Measurements on BN (F-43m) find a density of 3.48 g/cm³ (cubic, zincblende, theoretical density) and a cohesive energy of 6.7 eV per atom (zincblende).
Q: What does r2SCAN give for BN (space group F-43m)?
A: The ρ_calc is 3.50 g/cm3, the energy relative to the most stable decomposition products is 59 meV atom⁻¹ and the cohesive energy Ec is 6.81 eV atom⁻¹.

Experimentally, CoF3 (R-3c) has an ordered moment of 4.4 μB (rhombohedral VF3 type, for Co, neutron diffraction).
Task: estimate the HSE06 result for CoF3 (space group R-3c).
Answer: maximum local magnetic moment 3.17 Bohr magnetons, volume magnetization μ0M 0.00 T and E(lowest non-FM order) − E(FM) -138 meV per magnetic atom

Task: estimate the HSE06 result for RhSnTe (space group P2_1/c).
Answer: theoretical energy band gap 0.5 eV

Q: What does r2SCAN give for the (130) surface of Ba2OBr2 (space group Ibam)?
A: The surface formation energy is 0.3 J m-2.

Q: What does derived from the RPA on formation and cohesion (on r²SCAN's orbitals) give for C14 TiZn2 (space group P63/mmc)?
A: The RPA-calculated compound formation energy ΔEf per Zn is -0.23 eV.

Task: estimate the r2SCAN result for Ti4C3N (space group R-3m).
Answer: modulus of rigidity (G) 211 GPa and elastic modulus 502 GPa

Q: What does r2SCAN give for Ni3Si (space group P6_3/mmc)?
A: The incompressibility is 240 GPa.

Q: What does r²SCAN+rVV10 give for Hg3Se2S (space group Cc)?
A: The net magnetization is 0.0 μ_B/atom.

Task: estimate the r²SCAN+rVV10 result for the (100) facet of TeBrCl (space group P2_1/c).
Answer: ionization energy 5.9 eV

Q: What does r2SCAN give for the (101) surface of FeNi5 (space group C2/m)?
A: The surface formation energy is 2.2 J m-2.

Task: estimate the r2SCAN result for AgPtO2 (space group P2/m).
Answer: net magnetization 0.0 μ_B/atom

Task: estimate the diffusion Monte Carlo on cohesion (with LDA's fixed nodes) result for SiPN3 (space group P2_1).
Answer: DMC cohesive energy 5.309 eV atom⁻¹

Q: What does r²SCAN+U give for Mn2TiO4 (space group P4_322)?
A: The incompressibility is 156 GPa.

Task: estimate the r2SCAN result for BaCaZn2Ge2 (space group P-3m1) (no spin).
Answer: theoretical energy band gap 0.0 eV

Task: estimate the HSE06 result for NaPtAlO4 (space group Imma).
Answer: theoretical smallest direct gap 2.04 eV

Q: What does r2SCAN give for NbO (space group Pm-3m)?
A: The incompressibility is 260 GPa.

Task: estimate the r2SCAN result for NbRhSb (space group F-43m).
Answer: net magnetization 0.3 μ_B/atom

Task: estimate the HSEsol result for BiSbTe (space group P3m1).
Answer: net magnetization 0.0 μ_B/atom

Task: estimate the r2SCAN result for the (221) surface of ε-FeSi (space group P213).
Answer: surface formation energy 2.3 J m-2

Task: estimate the HSE06 result for Ca7Ge3N2 (space group Cmmm).
Answer: theoretical energy band gap 0.0 eV

Task: estimate the r2SCAN result for Ba3Al2Ge2 (space group Immm).
Answer: modulus of rigidity (G) 23 GPa and elastic modulus 56 GPa

Q: What does r2SCAN give for Ca5Ir3O12 (space group P-62m)?
A: The modulus of rigidity (G) is 72 GPa and the elastic modulus is 183 GPa.

Q: What does r²SCAN+rVV10 give for NaBaBS3 (space group C2/m)?
A: The ρ_calc is 3.28 g/cm3, the energy relative to the most stable decomposition products is -26 meV atom⁻¹ and the cohesive energy Ec is 4.63 eV atom⁻¹.

Q: What does r²SCAN+rVV10 give for CoSbS (space group Pbca)?
A: The incompressibility is 127 GPa.

Q: What does r2SCAN give for Ag2MgSiSe3S (space group Pc)?
A: The modulus of rigidity (G) is 15 GPa and the elastic modulus is 41 GPa.

Q: What does r2SCAN give for double perovskite LiLa2ReO6?
A: The net magnetization is 0.0 μ_B/atom.

Q: What does r2SCAN give for the (102) facet of CaNiC2 (space group Amm2) (no spin)?
A: The surface formation energy is 1.2 J m-2.

Q: What does r²SCAN+rVV10 give for CdAsP (space group Pna2_1)?
A: The atomic volume is 25 Å^3/atom.

Task: estimate the HSE06 result for Sc2TiO5 (space group Cmc2_1).
Answer: theoretical energy band gap 5.0 eV

Task: estimate the r²SCAN+U result for Cu2MnI4 (space group I-42m).
Answer: incompressibility 21 GPa

Q: What does r2SCAN give for Sc4AgAl3 (space group Pmmm)?
A: The formation enthalpy is -0.4 eV atom⁻¹.

Q: What does r²SCAN+rVV10 give for BaPbMnS4 (space group Fdd2)?
A: The atomic volume is 28 Å^3/atom.